DFT results

Q: What does DFT-r2SCAN give for MgCu2-type SrAl2 (space group Fd-3m)?
A: The states at the Fermi level per eV per atom of its element (Sr 4d) is 0.43 and the states at the Fermi level per eV per atom of its element (Al 3p) is 0.35.

Q: What does DFT-r2SCAN give for YRhAg (space group P63/mmc)?
A: The states at the Fermi level per eV per atom of its element (Y 4d) is 0.53, the states at the Fermi level per eV per atom of its element (Rh 4d) is 0.43 and the states at the Fermi level per eV per atom of its element (Ag 4d) is 0.062.